compound  space group  system  functional  remark  result
cubic ZrCuGa  F-43m  Sc replacing Zr, 1 in 8  r²SCAN  -  density of states N(E) averaged over approximately EF ± 0.4 eV 0.495 states/eV per atom
CdAg5Al10  Imm2  middle pair  HSE  doubtful  density of states N(E) averaged over approximately EF ± 0.4 eV 0.323 states/eV per atom
trigonal Zr3TiSeTe7  P3m1  P replacing Te (site 6 of 7), 1 in 21  HSE06+D3(BJ)  -  density of states N(E) averaged over approximately EF ± 0.4 eV 0.220 states/eV per atom
trigonal Ta2Sn3S2Se8  P3m1  neutral Se vacancy (site 3 of 8), 45-atom cell  optB88-vdW  doubtful: the cells may differ in a second way, such as a distortion that only some of them made, so their differences needn't come from the stated change  density of states N(E) averaged over approximately EF ± 0.4 eV 0.251 states/eV per atom
orthorhombic ordered Sr0.5Ca0.5Ag  Pmma  neutral Sr vacancy, 32-atom cell  SG4  -  density of states N(E) averaged over approximately EF ± 0.4 eV 0.555 states/eV per atom
orthorhombic BaRh3Ge2  Imma  neutral Ge vacancy, 36-atom cell  HISS  -  density of states N(E) averaged over approximately EF ± 0.4 eV 0.321 states/eV per atom
monoclinic ordered In2Se0.5S0.5  C2/m  -  BLYP  -  density of states N(E) averaged over approximately EF ± 0.4 eV 0.192 states/eV per atom
monoclinic Zr3Ti4NiSi8  Pm  -  HSE  doubtful: the average over energy may be far from the value at the Fermi level itself, and can even change the other way  density of states N(E) averaged over approximately EF ± 0.4 eV 0.321 states/eV per atom
trigonal Ta3W2Mo  P3m1  Nb replacing Mo, 1 in 6  GGA-PBEsol  -  density of states N(E) averaged over approximately EF ± 0.4 eV 0.753 states/eV per atom
body-centered cubic Au  -  substitutional Ge dopant, 1 in 32  r²SCAN+SOC  -  density of states N(E) averaged over approximately EF ± 0.4 eV 0.285 states/eV per atom
trigonal NbSn3S8  P3m1  Br replacing S (site 3 of 8), 1 in 24  HSE06+D3(BJ)  -  density of states N(E) averaged over approximately EF ± 0.4 eV 0.222 states/eV per atom
tetragonal Sc5ZrAu4  P4/mmm  Zn replacing Au (site 2 of 2), 1 in 16  GGA-PBEsol  -  density of states N(E) averaged over approximately EF ± 0.4 eV 0.938 states/eV per atom
Ti2Ir2NiCuAl2  P-4m2  neutral Ti-on-Cu antisite, 32-atom cell  r²SCAN+rVV10  -  density of states N(E) averaged over approximately EF ± 0.4 eV 0.644 states/eV per atom; spin polarization near the Fermi level -5.56 %; net μ_spin per cell 3.345 μB; maximum local spin moment 1.107 μB
rhombohedral Ca4La  R-3m  -  r²SCAN  -  density of states N(E) averaged over approximately EF ± 0.4 eV 1.267 states/eV per atom
alpha-FeMoO4  C2/m  Al replacing Fe (site 1 of 2), 1 in 4  HSE  doubtful: the cell isn't fully relaxed  density of states N(E) averaged over approximately EF ± 0.4 eV 0.010 states/eV per atom; net μ_spin per cell 11 μB; maximum local spin moment 3.553 μB
Co2AuSi4  R-3m  Cd substituting for Au, 1 in 4  GGA-PBEsol  -  density of states N(E) averaged over approximately EF ± 0.4 eV 0.376 states/eV per atom